| Compound | Space group | Case | Method | Computed band gap [eV] | expt. |
|---|---|---|---|---|---|
| tetragonal magnesium zirconium trioxide | I4/mcm | - | DFT (PBE) | 2.00 | - |
| Zn5SSe2Te2 | Imm2 | - | PBE0 | 2.64 | - |
| monoclinic BaMnAsCl | Cm | +2.4% biaxial strain in the (001) plane | hybrid DFT (HSE06) | 1.93 | - |
| high quartz (silicon(IV) oxide) | - | -1.6% biaxial strain in the (0001) plane | HSE06@PBE | 7.45 | unstrained SiO2 (amorphous, fused silica): band gap 9.0 eV (298 K) |
| AuSbSe2 | P3m1 | - | DFT (PBE) | 0.00 | - |
| rhombohedral ScBiO3 | R32 | - | LAK | 2.66 | - |
| trigonal LaGd3O6 | P3m1 | - | DFT (PBE) | 2.91 | - |
| monoclinic TaReSe4 | P2/m | - | rev-vdW-DF2 | 0.00 | - |
| double perovskite Ba2ScNbO6 | Fm-3m | -1.6% biaxial strain in the (001) plane | DFT (PBEsol) | 2.72 | - |
| orthorhombic CdPbSSe | Pmm2 | on the lattice of CdHgSSe | r2SCANh | 1.01 | - |
| SnS | P63mc | - | hybrid DFT (HSE06) | 1.23 | SnS (orthorhombic, Pnma): band gap 1.08 eV (single crystal, 300 K, indirect, optical absorption) |
| rhombohedral magnesium titanium trioxide | R3m | - | HSE03 | 3.46 | MgTiO3 (geikielite, R-3): band gap 3.7 eV |